Calculated properties

formula, system, method, remark, indium-115 quadrupolar coupling C_Q [MHz]
amorphous InGaZnO4, "In atom (bonded to 5 O at 2.06 to 2.34 Å), defect-free, quenched sample 5", HSE06 on r2SCAN geometries, "such values missed their lab check, which had only other elements; a learned potential made the glass", 201